Computed values

LAK with a full core hole on r²SCAN geometries run on low-density amorphous structure of InGaZnO4 at 5.53 grams per cubic centimetre, O atom (neighbours Ga at 1.84 Å (which has 4 O), In at 2.07 Å (5 O), In at 2.15 Å (5 O)), defect-free, quenched sample 6, 1 eV broadening, energy scale calibrated to ZnO's measured peak (remark: not checked against measurements; a learned potential made the glass) finished: O K-edge σ_abs at peak 1 of 3 = 0.87 Mb, O K-edge absorption cross section at the 2nd of 3 peaks = 0.75 Mb, O K-edge XAS peak height (absolute cross section, 3rd of 3 peaks) = 0.44 Mb
r²SCAN with a full core hole run on amorphous multicomponent oxide with In, Ga and Zn cations in a mole ratio of 2:3:1, O atom (neighbours Ga at 1.90 Å (which has 4 O), Ga at 1.90 Å (4 O), Zn at 2.00 Å (4 O), Zn at 2.15 Å (4 O)), defect-free, quenched sample 8, 1 eV broadening, energy scale calibrated to ZnO's measured peak (remark: not checked against measurements; a learned potential made the glass) finished: O K-edge σ_abs at peak 1 of 2 = 1.34 Mb, O K-edge absorption cross section at the 2nd of 2 peaks = 0.74 Mb